DFT results

At the PBEsol on r2SCAN geometries level, vacancy-assisted vanadium migration in RhSi [Pnma] (on Rh's site, paired with a vacancy of Rh, axes b < a < c) (remark: the same calculation in r2SCAN missed its lab check; an upper bound) shows a diffusion activation energy at constant vacancy concentration of 2.74 eV.
At the r2SCAN level, vacancy-assisted bismuth migration in IrSi [Pnma] (on Si's site, paired with a vacancy of Si, axes b < a < c) (remark: this method missed its lab check; an upper bound) shows a diffusion activation energy at constant vacancy concentration of 0.86 eV.
According to r2SCAN, migration of the $\mathrm{Ca_{Ti}}$–$\mathrm{V_{Ti}}$ pair in Ti$_{2}$CN [I4$_{1}$/amd] (an ordered alloy) (remark: this method missed its lab check) has a diffusion activation energy at constant vacancy concentration of 4.38 eV.
At the r2SCAN level, vacancy-assisted antimony migration in TaN [P$\bar{6}$m2] (on Ta's site, paired with a vacancy of Ta) (remark: this method missed its lab check) shows a diffusion activation energy at constant vacancy concentration of 3.28 eV.
At the optB86b-vdW on r2SCAN geometries level, vacancy-assisted rhenium migration in RuSi [Pm$\bar{3}$m] (on Si's site, paired with a vacancy of Si) (remark: the same calculation in r2SCAN missed its lab check; may not be converged with the cell's size) shows a diffusion activation energy at constant vacancy concentration of 1.56 eV.
According to PBEsol on r2SCAN geometries, Y migration by the vacancy mechanism in Ni2Al3 [P-3m1] (on Ni's site, paired with a vacancy of Ni) (remark: the same calculation in r2SCAN missed its lab check) has a diffusion activation energy at constant vacancy concentration of 1.63 eV.
At the optB86b-vdW on r2SCAN geometries level, vacancy-assisted antimony migration in Ti$_{3}$SiC$_{2}$ [P6$_{3}$/mmc] (on Si's site, paired with a vacancy of Si) (remark: the same calculation in r2SCAN missed its lab check) shows a diffusion activation energy at constant vacancy concentration of 0.67 eV.